r2SCAN+U run on RhMnAgCl6 [P-31c] finished: effective mass of conduction electrons within the a–b plane = 4.0 mₑ, effective electron mass in the c direction = 1.6 mₑ
r2SCAN+rVV10 run on Hg2KCs3Cl8 [P-3m1] finished: effective mass of conduction electrons within the a–b plane = 0.64 mₑ, effective electron mass in the c direction = 0.71 mₑ
r2SCAN+rVV10 run on TiCrCs2S4 [Fddd] finished: conduction-band effective mass along a = 1.3 mₑ, effective electron mass in the c direction = 1.8 mₑ, conduction-band effective mass along b = 3.1 mₑ
r2SCAN+rVV10 run on Pd3Fr2Te4 [Fmmm] finished: conduction-band effective mass along a = 0.47 mₑ, effective electron mass in the c direction = 0.90 mₑ, conduction-band effective mass along b = 1.0 mₑ